rVV10 run on MoWS3Se (P3m1), Fe_Mo, 1/4 substitution finished: net μ_spin per cell = 2.006 μ_B, largest on-site spin moment = 1.714 μ_B